DFT results

According to r²SCAN, Fe5Rh4Ir (P4/mmm, no. 123) has an Ir magnetic moment of 1.02 μ_B. At the r2SCAN+rVV10 level, RbKSn2Sb2 (P3m1, no. 156) shows an electron effective mass mn* (density of states) of 0.27 m_e, a Nc at 300 K of 3.6e+18 cm^-3, an energy separation to the next conduction band of 0.46 eV, an effective mass of holes of 0.32 m_e, an effective hole mass for density of states calculations of 0.86 m_e and an effective density of states in the valence band at 300 K of 2e+19 cm^-3. At the r²SCAN level, Hf2In4Ga (P4/mbm, no. 127) shows a mean Bader effective charge QB of Hf of 1.05 e, a mean Bader effective charge QB of In of -0.36 e and a mean Bader effective charge QB of Ga of -0.64 e. According to r2SCAN+rVV10, C12H16ClN3O2S (P-1, no. 2) has a 2p-projected electron count per C site in the occupied bands of 2.7, a VBM-referenced center of mass of the occupied C 2p partial DOS of -5.10 eV, a 1s-projected electron count per H site in the occupied bands of 0.6, a VBM-referenced center of mass of the occupied H 1s partial DOS of -5.71 eV, a 2p-projected electron count per O site in the occupied bands of 4.9 and a VBM-referenced center of mass of the occupied O 2p partial DOS of -3.75 eV. At the r²SCAN level, CaRu2Al10 (Cmcm, no. 63) shows a G of 72.2 GPa, a Young's modulus E of 179 GPa, a transverse contraction ratio of 0.24, a mass density of 4.03 g/cc, a bulk modulus B of 115 GPa and an elastic anisotropy (universal index) of 0.10. According to r2SCAN+U, ZnCr2GeO6 (R3, no. 146) has a Js of 0.71 T. According to r²SCAN, Zr6PdSb2 (P-62m, no. 189) has a ΔHf of -0.68 eV atom⁻¹. At the r2SCAN+rVV10 level, AuTeI (P21/c, no. 14) shows a CBM effective mass of 0.69 m_e. At the r2SCAN+rVV10 level, C10H10Cl2N2OS (P-1) shows a mean atoms-in-molecules (AIM) basin volume for C of 9.1 Å^3, a mean atoms-in-molecules (AIM) basin volume for H of 5.5 Å^3, a mean atoms-in-molecules (AIM) basin volume for O of 17.6 Å^3, a mean atoms-in-molecules (AIM) basin volume for N of 13.6 Å^3, a mean atoms-in-molecules (AIM) basin volume for S of 29.4 Å^3 and a mean atoms-in-molecules (AIM) basin volume for Cl of 29.8 Å^3. According to r2SCAN+rVV10, K3TeS2 (P-62m) has a hole effective mass mh* in the (001) plane of 8.1 m_e and a c-axis hole mass mh,c of 0.54 m_e. According to r²SCAN, AgSn4 (P4/nbm, no. 125) has a Re(ε) at 633 nm of -25 and an ε2 at 633 nm of 24. According to r2SCAN+U shifted to the HSE06 gap, CoGa2F9 (C2/m, no. 12) has a refractive index along the b axis at 589 nm of 1.47, an index of refraction at 589 nm for light polarized 36° from the c-axis of 1.47 and a n (λ = 589 nm, E at 37° to a) of 1.53. According to r²SCAN, CuMg2Ta2O8 (C2/c) has a nearest-neighbour Ta–O distance of 1.84 angstrom, a nearest-neighbour Cu–O distance of 1.91 angstrom and a nearest-neighbour Mg–O distance of 1.98 angstrom. According to HSE, Na6SbF12 (R-3, no. 148) has a largest unsigned sphere-projected magnetic moment among fluorine sites of 0.17 μ_B. According to r²SCAN, Mg3NiRu2Sn3 (P-62m, no. 189) has a mean atoms-in-molecules (AIM) basin volume for Mg of 5.7 Å^3, a mean atoms-in-molecules (AIM) basin volume for Ni of 22.4 Å^3, a mean atoms-in-molecules (AIM) basin volume for Ru of 22.8 Å^3 and a mean atoms-in-molecules (AIM) basin volume for Sn of 23.1 Å^3. According to r²SCAN, tau-boride U2Co21B6 has a mean Bader effective charge QB of U of 1.05 e, a mean Bader effective charge QB of Co of 0.05 e and a mean Bader effective charge QB of B of -0.51 e. According to r2SCAN+rVV10, C12H14Cl2N2O2 (C2/c, no. 15) has a CBM effective mass of 2.70 m_e. According to r2SCAN+rVV10, CdAlSbSe (R3m, no. 160) has an elastic modulus c11 of 90.6 GPa, an elastic modulus c12 of 37.3 GPa, an elastic modulus c13 of 33.8 GPa, an elastic modulus c33 of 102 GPa, an elastic modulus c44 of 19.7 GPa and an elastic modulus c14 of -7.8 GPa. According to r²SCAN, IrGaB (Cmcm, no. 63) has a resistivity × MFP, worst axis of 25.9 ×10⁻¹⁶ Ω m². According to HSE, V5O12 (P21/c, no. 14) has a calculated bandgap energy of 1.95 eV. According to HSE, HoCuW2O8 (P2/c, no. 13) (remark: 4f levels left out) has a calculated minimum direct energy gap of 2.28 eV, a calculated Eg^SOC of 2.04 eV and a calculated minimum direct band gap with spin-orbit coupling of 2.23 eV. At the r²SCAN level, Rb5Nb3OF18 (I4cm, no. 108) shows a 4p-projected electron count per Rb site in the occupied bands of 6.0, a VBM-referenced center of mass of the occupied Rb 4p partial DOS of -6.57 eV, a 4d-projected electron count per Nb site in the occupied bands of 2.2, a VBM-referenced center of mass of the occupied Nb 4d partial DOS of -3.32 eV, a 2p-projected electron count per O site in the occupied bands of 4.8 and a VBM-referenced center of mass of the occupied O 2p partial DOS of -1.29 eV. According to r²SCAN, Ca3Pt7Si2 (R-3m, no. 166) has a partial DOS of Ca 3d states at EF per eV and Ca atom of 0.19, a partial DOS of Pt 5d states at EF per eV and Pt atom of 0.22 and a partial DOS of Si 3p states at EF per eV and Si atom of 0.30. According to HSE, UMo2O8 (Pban, no. 50) has a largest unsigned sphere-projected magnetic moment among uranium sites of 0.89 μ_B and a largest unsigned sphere-projected magnetic moment among molybdenum sites of 0.13 μ_B.